Computed values

Ru(acac)2(CO)2 adsorbed on Ru(0001) precovered with 12.6 Si per nm² (1.59 nm² cell, acac: acetylacetonate) was studied in r2SCAN+rVV10//rev-vdW-DF2 (remark: the same calculation in rev-vdW-DF2 missed its lab check on clean surfaces; the surface itself rearranges; an adsorbed state may be short-lived; the layer has a lower arrangement that the search missed; the search may have missed a lower arrangement of the layer; it binds differently on the clean surface), where its ΔΔE_ads vs. clean surface (positive = weaker binding) equals 2.87 eV.

H adatom on the Mo(110) surface with an initial H areal density of 4.6 nm⁻² (A = 1.75 nm²) was studied in optB88-vdW//rev-vdW-DF2 (remark: the same calculation in rev-vdW-DF2 missed its lab check on clean surfaces; the clean surface's cell may differ in width), where its ΔΔE_ads vs. clean surface (positive = weaker binding) equals -0.03 eV.